Calculated properties

hybrid DFT (HSE06) run on yttrium aluminum oxide Y₄Al₄O₁₁ (P1) finished: theoretical smallest direct band-gap energy Eg,dir = 3.01 eV
RPA on RPBE's orbitals, for r²SCAN+rVV10's lowest face run on delafossite InCuO₂ (R3̄m) finished: surface energy γ (RPA) = 0.88 J m⁻²
DFT (r2SCAN) run on lanthanum nickel silicide LaNiSi (P2₁3) finished: signed spin polarisation of the current (majority +, minority −) = 0.00 %, lowest intraband plasma frequency over all polarization directions = 2.15 eV, largest principal value of the plasma frequency tensor = 2.15 eV, ρλ = 23.6 10⁻¹⁶ Ω m², (ρλ)_min (best transport axis) = 23.6 10⁻¹⁶ Ω m², resistivity times electron mean free path along the axis where the product is largest = 23.6 10⁻¹⁶ Ω m²
r²SCAN+rVV10 run on TaOI₃ (C2/m), (201̄) slab finished: ionization potential (IP) = 5.76 eV
r²SCAN+rVV10 run on NaMgAl2SbTe3 (Cm) finished: crystal density = 3.88 g/cm^3, decomposition energy ΔEd (compound minus competing phases) = 60 meV atom⁻¹, cohesive energy of the solid = 3.26 eV atom⁻¹
r²SCAN+rVV10 run on Al₃SbTe₃ (Pmn2₁) finished: theoretical smallest direct band-gap energy Eg,dir = 1.68 eV
DFT (r2SCAN) run on Ti₂Sr₂As₂OF₂ (I4/mmm) finished: formation energy per atom = -2.64 eV atom⁻¹
HSEsol run on Sr2ScO2(BO3) (Ima2) finished: formation energy per atom = -3.21 eV atom⁻¹
r²SCAN+rVV10 run on barium copper oxide Ba₂CuO₃ (Immm) finished: maximum local magnetic moment = 0.41 μB, magnetization = 0.00 T, energy of the lowest non-ferromagnetic order relative to the ferromagnetic state = -50 meV per magnetic atom
DFT (r2SCAN) run on intermetallic IrSn₂ (Cmce), (111) slab finished: electron work function = 4.40 eV
DFT (r2SCAN) run on ε-Hf₃N₂ finished: formation energy per atom = -1.61 eV atom⁻¹
r²SCAN+rVV10 run on wurtzite AlSb, (112̄0) slab finished: surface formation energy = 0.69 J m⁻²
DFT (r2SCAN) run on calcium magnesium sulfide CaMgS₂ (I4₁/amd) finished: average volume per atom = 20.5 A^3/atom
DFT (r2SCAN) run on Sr3Ag5S6 (P31m), (2-1-11) surface, slab: large finished: ΔE_ads(HCOO) at the r²SCAN level = -0.87 eV
a fit to the RPA's screening (on r²SCAN's bands) run on MgCaTeSe (P2₁/m) finished: screening parameter μ = 1.21 Å⁻¹
DFT (r2SCAN) run on hafnium tin oxide HfSn₃O₈ (P2/m) finished: shear elastic modulus = 101 GPa, Young's modulus E = 261 GPa
r²SCAN with spin-orbit coupling run on cesium calcium bismuth antimonide Cs₂Ca₂BiSb (P4mm) finished: r2SCAN+SOC band gap = 1.56 eV
DFT (r2SCAN) run on W5Ni6Pd7 (Pmmm) finished: shear elastic modulus = 97 GPa, Young's modulus E = 258 GPa
r²SCAN+rVV10 run on potassium tin selenide K₄SnSe₄ (P4̄2₁c) finished: average volume per atom = 34.0 A^3/atom
r²SCAN+rVV10 run on magnesium cadmium indium sulfide Mg₃CdIn₈S₁₆ (P2/m) finished: donor level depth EC − ED (hydrogenic model) = 14.3 meV, donor Bohr radius = 39.0 Å, static permittivity εs in the screened Coulomb potential of a point charge = 12.8
DFT (r2SCAN) run on intermetallic LuTa₄Re₃Os₂ (R3̄m) finished: shear elastic modulus = 144 GPa, Young's modulus E = 366 GPa
r²SCAN+rVV10 run on SnIn₆Pb₁₁Te₁₂I₆ (P2), (011) slab finished: surface formation energy = 0.33 J m⁻²
r²SCAN+rVV10 run on intermetallic Ta₈W (P3̄1m) finished: magnetization M = 0.00 μB/atom
DFT (r2SCAN) run on α-MoGe₂ finished: formation energy per atom = -0.15 eV atom⁻¹
DFT (r2SCAN) run on Al₂CmN₃ (Cmc2₁) finished: average volume per atom = 12.8 A^3/atom
hybrid DFT (HSE06) run on rubidium yttrium selenide RbYSe₂ (R3̄m) finished: theoretical Eg = 2.82 eV
r²SCAN+rVV10 run on Pd₉Hf₃K₂As₃P₄ (P6̄), (415̄0) slab (remark: perhaps lowered by a distortion) finished: surface formation energy = 1.18 J m⁻²
DFT (r2SCAN) run on Pb4Os4O13 (F-43m) finished: average volume per atom = 13.3 A^3/atom
r²SCAN+rVV10 run on lanthanum rhodium telluride La₅RhTe₄ (P4/nmm) finished: average volume per atom = 32.6 A^3/atom
r²SCAN+rVV10 run on intermetallic ZrVBi (I4/mmm), (001) slab finished: surface formation energy = 0.66 J m⁻²
DFT (r2SCAN) run on rhenium silicide ReSi (P2₁3) finished: crystal density = 13.13 g/cm^3, decomposition energy ΔEd (compound minus competing phases) = 52 meV atom⁻¹, cohesive energy of the solid = 6.40 eV atom⁻¹, total DOS at the Fermi energy = 0.62 per eV per atom; vs experimental value: density = 13.04 g/cm³ (X-ray)
r²SCANh run on B8 BeSe finished: magnetization M = 0.00 μB/atom